PBEsol run on RuGa2 in No. 70, (100) in-plane biaxial strain of -2% finished: energy difference ΔE with respect to the unstrained lattice = 13.85 meV per atom, mean in-plane stress σ∥ (positive = tensile) = -8.273 GPa
r2SCAN run on SnGe3S8 in No. 5 finished: V/N = 25.4 Å³ per atom
r2SCAN run on Pd4TeSe7 in No. 156 finished: theoretical bandgap energy = 0.00 eV
HSE06 run on ScAg2Si2 in I4/mmm finished: K0 = 107 GPa
GFN1-xTB (tight binding) run on GaAl2P2As in No. 156, (0001) in-plane biaxial strain of +2.25% finished: energy difference ΔE with respect to the unstrained lattice = 9.126 meV per atom, mean in-plane stress σ∥ (positive = tensile) = 2.925 GPa
PBEsol run on ZrTiAg in No. 123, cell parameters taken from ZrTiCu finished: average DOS within approximately ±0.2 eV of the Fermi level = 0.580 states/eV per atom, ħω_p (directional average) = 3.375 eV, ab-plane unscreened plasma frequency = 3.360 eV, unscreened plasma frequency along c = 3.405 eV, direction-averaged ρλ = 17.68 10⁻¹⁶ Ω m², basal-plane ρλ = 17.55 10⁻¹⁶ Ω m²
HSE06 run on D019 Fe3Ga in P63/mmc, +1.6% biaxial strain in the (10-10) plane finished: theoretical bandgap energy = 0.00 eV
PBEsol run on Zn2PbO4 in No. 227 finished: lowest optical phonon frequency at Γ (imaginary shown as negative) = 96.71 cm-1
EAM (force field) run on Zr2CuAl2 in No. 127 finished: lowest optical phonon frequency at Γ (imaginary shown as negative) = -27.51 cm-1
SevenNet-l3i5 (machine-learned potential) run on VPd5 in No. 65 finished: lowest optical phonon frequency at Γ (imaginary shown as negative) = 93.46 cm-1
r2SCAN+rVV10+SOC run on K2ThCl4IBr in No. 8 (remark: doubtful) finished: hole effective mass (harmonic mean over directions) = 4.437 m0
r2SCAN run on SnPtTe4 in Imma finished: ρ = 7.153 g cm⁻³, mean nearest-neighbour distance = 2.747 Å, unit cell dimension a = 8.063 Å, lattice constant b = 8.304 Å, c = 11.43 Å, mean distance d_avg of the 3 nearest atoms from the Te site = 2.825 Å
HSE06 run on Pt4NiAu in P4/mmm (remark: doubtful: the run may have ended in a false, metastable or unconverged electronic or spin state) finished: lowest optical phonon frequency at Γ (imaginary shown as negative) = -131.0 cm-1
r2SCANh run on Sr2BaBN3 in P4/mmm finished: theoretical direct gap Eg,dir = 0.975 eV
LDA run on SrHfO3 in No. 148 finished: V/N = 14.1 Å³ per atom
HSE06 run on MgScCu4 in No. 216 finished: K0 = 97 GPa